Q: What does DFT (r2SCAN) give for HfZrAgAu in P4mm?
A: The optical reflectivity R at 450 nm is 60 %, the optical reflectivity R at 550 nm is 55 %, the optical reflectivity R at 633 nm is 50 % and the optical reflectivity R at 650 nm is 50 %.

Q: What does r²SCAN+U give for NiCoPuO6 in P-31c, trigonal?
A: The local magnetic moment on Ni is 1.68 μ_B, the local magnetic moment on Co is 0.04 μ_B, the local magnetic moment on Pu is 1.39 μ_B and the local magnetic moment on O is -0.07 μ_B.

Q: What does DFT (r2SCAN) give for LaSc5In3 in P-62m?
A: The number of electrons in occupied 5s states per In atom is 1.2, the indium 5s band centre (filled states only, Fermi level at zero) is -5.76 eV, the number of electrons in occupied 5p states per In atom is 2.8 and the indium 5p band centre (filled states only, Fermi level at zero) is -1.77 eV.

Task: estimate the DFT (r2SCAN) result for ScMnIn5 in P4/mmm, tetragonal.
Answer: max. atomic-sphere spin moment ms 3.61 μ_B

Q: What does DFT (r2SCAN) give for HoPt3 in Pm-3m, cubic?
A: The σ_abs/V for a small spherical nanoparticle in water at λ = 400–700 nm is 7.7 μm²/μm³ and the σ_abs/V for a small spherical nanoparticle in water at λ = 700–1350 nm is 5.8 μm²/μm³.

Q: What does DFT (r2SCAN) give for Ba2Ga(OH)7 in C2/c?
A: The EFG Vzz (Ba) is 3.96 ×10²¹ V/m², the electric field gradient asymmetry η at the barium nucleus is 0.24, the size of the Ba NMR quadrupolar coupling CQ is 22.6 MHz, the Ba NQR frequency ν_NQR (highest line) is 11.4 MHz, the EFG Vzz (Ga) is -6.88 ×10²¹ V/m² and the electric field gradient asymmetry η at the gallium nucleus is 0.84.

Q: What does DFT (r2SCAN) give for LaSc4Ga5 in P4/mmm, tetragonal?
A: The elastic stiffness constant C11 is 91.8 GPa, the elastic stiffness constant C12 is 71.1 GPa, the elastic stiffness constant C13 is 64.1 GPa, the elastic stiffness constant C33 is 109 GPa, the elastic stiffness constant C44 is 66.6 GPa and the elastic stiffness constant C66 is 67.0 GPa.

Task: estimate the DFT (r2SCAN) result for Ba6SrIr in C2/c.
Answer: total spin magnetic moment with spin-orbit coupling 0.80 μB per formula unit